Simulation summary

conversion of surface-bound MoCl5 and AlH3 into surface-bound AlH3Cl and MoCl4 on Mo(110)
functional: harmonic transition-state theory on rev-vdW-DF2
remark: this method missed its lab check on barriers; a bond is so stretched that an adsorbate may be little more than its pieces; only an estimate, as no saddle converged
log10 of the backward rate constant in s⁻¹ (300 °C, per site at unit coverages): 0.8

splitting of chemisorbed C2H2 into adsorbed CHC and a hydrogen adatom on Al-terminated θ-CuAl2(001)
functional: harmonic transition-state theory on RPBE//rev-vdW-DF2
remark: the surface itself rearranges
log10 of the backward rate constant in s⁻¹ (300 °C, per site at unit coverages): 7.3

conversion of adsorbed Ta(CH3)3Cl2 and adsorbed AlH2 into adsorbed Ta(CH3)3Cl and adsorbed AlH2Cl on Al-terminated Al3Ta(110)
functional: harmonic transition-state theory on rev-vdW-DF2
remark: this method missed its lab check on barriers; the path may rise further; only an estimate, as no saddle converged
log10 of the backward rate constant in s⁻¹ (300 °C, per site at unit coverages): -7.4

surface reaction PtF2(ads) + H(ads) → PtF(ads) + HF(ads) on Si-terminated PtSi(011) (lattice parameters b < a < c)
functional: harmonic transition-state theory on optB88-vdW//rev-vdW-DF2
remark: the same calculation in rev-vdW-DF2 missed its lab check on barriers; only an estimate, as no saddle converged; further bonds break past the saddle
log10 of the backward rate constant in s⁻¹ (300 °C, per site at unit coverages): 1.1

reaction TiCpCl3* + Si* → TiCpCl2* + SiCl* on Si-terminated C49-TiSi2(021) (axes a < c < b)
functional: harmonic transition-state theory on rev-vdW-DF2
remark: this method missed its lab check on barriers; the surface itself rearranges; a lower path, on which other bonds change too, may exist; the barrier may be too low, as DFT didn't follow the whole path
log10 of the backward rate constant in s⁻¹ (300 °C, per site at unit coverages): -5.4

the reaction SiH2Cl* → SiH2* + Cl* on Si-terminated hexagonal MoSi2(10-11)
functional: harmonic transition-state theory on RPBE//rev-vdW-DF2
remark: the path may rise further; only an estimate, as no saddle converged
log10 of the backward rate constant in s⁻¹ (300 °C, per site at unit coverages): 8.4

the reaction CH3C(CH2)CH2* → tmm* + H* on Mo/N-terminated β-Mo2N(001), tmm: trimethylenemethane
functional: harmonic transition-state theory on optB88-vdW//rev-vdW-DF2
remark: the same calculation in rev-vdW-DF2 missed its lab check on barriers; the program warned about an electronic state
log10 of the backward rate constant in s⁻¹ (300 °C, per site at unit coverages): 5.4

reaction Ru(EtCp)(dmpd)* → Ru(dmpd)* + (EtCp)* on Ru(0001), dmpd: 2,4-dimethylpentadienyl
functional: harmonic transition-state theory on optB88-vdW//rev-vdW-DF2
remark: the same calculation in rev-vdW-DF2 missed its lab check on barriers; a lower path, on which other bonds change too, may exist; DFT didn't follow the whole path; the saddle is mainly another motion than the bond's breaking
log10 of the backward rate constant in s⁻¹ (300 °C, per site at unit coverages): -15.9
log10 of the reaction probability per collision from the gas (300 °C): -0.2

the reaction BHOC(CH3)(CHC(CH3)(O))* → BOC(CH3)(CHC(CH3)(O))* + H* on Rh(111)
functional: harmonic transition-state theory on optB88-vdW//rev-vdW-DF2
remark: the same calculation in rev-vdW-DF2 missed its lab check on barriers
log10 of the backward rate constant in s⁻¹ (300 °C, per site at unit coverages): 11.0

the reaction BN* → B* + N* on Ni/Si-terminated NiSi(111)
functional: harmonic transition-state theory on r2SCAN+rVV10//rev-vdW-DF2
remark: the same calculation in rev-vdW-DF2 missed its lab check on barriers; a lower minimum than the products' lies just after the saddle; the barrier may be far too high, as the path may not begin at the reactant's lowest pose
log10 of the backward rate constant in s⁻¹ (300 °C, per site at unit coverages): 2.2

Al–acac bond scission (Al(acac)(CH3)* → Al(CH3)* + acac*) over Al/Co-terminated CoAl(110), acac: acetylacetonate
functional: harmonic transition-state theory on r2SCAN+rVV10//rev-vdW-DF2
remark: the same calculation in rev-vdW-DF2 missed its lab check on barriers; the saddle has no imaginary mode on a rigid slab; DFT didn't follow the whole path; the slab's lower magnetic state isn't used
log10 of the backward rate constant in s⁻¹ (300 °C, per site at unit coverages): 8.0

NbCl(a) → Nb(a) + Cl(a) dissociation step on the Si-terminated NbSi2(10-12) facet
functional: harmonic transition-state theory on RPBE//rev-vdW-DF2
remark: the surface itself rearranges
log10 of the backward rate constant in s⁻¹ (300 °C, per site at unit coverages): 9.8